Simulation summary

Pb6Cu2Sn2Se9 (C2/m, monoclinic)
functional: r²SCAN
ΔH_f: -0.51 eV atom⁻¹

SrLuInBr6 (P312, trigonal)
functional: GGA-PBE
net magnetization: 0.00 μB per atom

mitrofanovite Pt3Te4 (R-3m)
functional: r2SCAN+rVV10
theoretical density: 10.97 g/cm³
decomposition energy ΔE_d (compound minus competing phases): -6 meV atom⁻¹
E_coh: 4.46 eV atom⁻¹
N(E_F): 0.29 per eV per atom

Cs3AgI4 (P-421c)
functional: r2SCAN+rVV10
theoretical density: 4.68 g/cm³
decomposition energy ΔE_d (compound minus competing phases): 41 meV atom⁻¹
E_coh: 2.80 eV atom⁻¹

Cs3Sn2I3Cl4 (I4/mmm, tetragonal)
functional: HSE
net magnetization: 0.00 μB per atom

KH4F5 (C2/m, monoclinic)
functional: r2SCAN+rVV10
average volume per atom: 10.8 Å³/atom

BaHf2O5 (Cmmm, orthorhombic)
functional: GGA-PBE
average volume per atom: 14.4 Å³/atom

Pm4Bi2O9 (Cm, monoclinic)
functional: r²SCAN
remark: 4f moments left out
net magnetization: 0.00 μB per atom